Simulation summary

HSE06 hybrid DFT run on CsRbH2Cl4 in I422, (100) surface, 14.3 Å film finished: VBM depth below vacuum = 7.73 eV